First-principles data

Task: estimate the optB88-vdW//r2SCAN+rVV10 result for the reaction MoOF3* + H2 → MoHOF2* + HF on amorphous Al₂O₃ with 7.2 OH per nm², carrying the product of O-H* + MoOF₄ → O-MoOF₃* + HF (1.11 nm² supercell) (remark: not checked against measurements; a lower path may exist; one patch of a glass that a learned potential made; the slab has a lower form).
Answer: activation energy from the adsorbed state 1.38 eV and apparent activation energy relative to the separated reactants 1.28 eV

Q: What does optB88-vdW//r2SCAN+rVV10 give for the reaction Si-H* + HfCp(NMe2)3 → Si-NMe2* + HfH(C5H5)(NMe2)2 (HfCp(NMe2)3 = (cyclopentadienyl)tris(dimethylamido)hafnium) on Si₀.₅Ge₀.₅(100)-(2×1):H (1 H per dimer atom) (1.22 nm² supercell) (remark: r2SCAN+rVV10 missed its lab check on barriers; one random arrangement of the alloy)?
A: The activation energy from the adsorbed state is 0.89 eV and the apparent activation energy relative to the separated reactants is 0.02 eV.